Calculated properties

BEEF-vdW run on YHfPt6 (No. 65), Cmmm ordering finished: N(E) within ~0.4 eV of E_F = 0.483 states/eV per atom
r²SCAN run on YFeCd5 (No. 123), biaxial ε_∥ = +0.8%, (110) plane (remark: not the ground state) finished: N(E) within ~0.4 eV of E_F = 0.626 states/eV per atom, maximum atom-resolved spin moment = 2.863 Bohr magnetons
GGA-PBEsol run on Ba2CoPtN (P4/mmm), at 2 GPa finished: N(E) within ~0.4 eV of E_F = 0.435 states/eV per atom, maximum atom-resolved spin moment = 0.757 Bohr magnetons
WC run on Cu2MnSbS4 (No. 42), parallel (FM) spin order finished: N(E) within ~0.4 eV of E_F = 0.331 states/eV per atom, spin polarization near E_F = 55.58 %, maximum atom-resolved spin moment = 3.459 Bohr magnetons
BLYP run on ZrNiGe (No. 62), +2% [010] uniaxial strain finished: N(E) within ~0.4 eV of E_F = 0.527 states/eV per atom
rev-vdW-DF2 run on 4Hc-tantalum diselenide, (0001) biaxial strain, ε_∥ = +1%, ε_⊥ = 0 finished: N(E) within ~0.4 eV of E_F = 0.686 states/eV per atom, energy difference ΔE with respect to the unstrained lattice = 2.833 meV per atom, average in-plane stress (tensile positive) = 2.017 GPa
BEEF-vdW run on ordered Sn1.25Si0.75Pb (No. 156), biaxial ε_∥ = +3%, (11-20) plane finished: N(E) within ~0.4 eV of E_F = 0.285 states/eV per atom
HSE06 run on MnWCr10 (No. 2) finished: N(E) within ~0.4 eV of E_F = 0.496 states/eV per atom
r²SCAN run on In7NSb6 (No. 160) finished: N(E) within ~0.4 eV of E_F = 0.122 states/eV per atom
r²SCAN+SOC run on μ-Nb6Co7 (No. 166) finished: N(E) within ~0.4 eV of E_F = 1.008 states/eV per atom, maximum atom-resolved spin moment = 1.820 Bohr magnetons, maximum on-site orbital magnetic moment (absolute value) = 0.096 Bohr magnetons
GGA-PBEsol run on Ta2MoAl8Ni (No. 156) finished: N(E) within ~0.4 eV of E_F = 0.329 states/eV per atom
HSE06 run on Tl2BiO5 (C2/c), -2.25% uniaxial strain along [100] finished: N(E) within ~0.4 eV of E_F = 0.145 states/eV per atom
r²SCAN run on Sr2Bi2S7 (No. 74) finished: N(E) within ~0.4 eV of E_F = 0.258 states/eV per atom
r²SCAN run on AlTeS (No. 14), strained +1.5% in shear between [010] and [001] (remark: doubtful) finished: N(E) within ~0.4 eV of E_F = 0.197 states/eV per atom
r²SCAN run on Mo2NbW5 (No. 65) finished: N(E) within ~0.4 eV of E_F = 0.439 states/eV per atom, shear modulus (VRH average) = 138.2 GPa, polycrystalline Young's modulus (Hill) = 357.4 GPa, Poisson's ratio (Hill) = 0.293, longitudinal sound velocity v_l (polycrystalline) = 5.508 km s⁻¹, transverse sound velocity v_t of the polycrystalline aggregate = 2.981 km s⁻¹
TM run on SrCaFeGeO6 (I-4m2) finished: N(E) within ~0.4 eV of E_F = 0.246 states/eV per atom, spin polarization near E_F = 1.01 %, maximum atom-resolved spin moment = 3.207 Bohr magnetons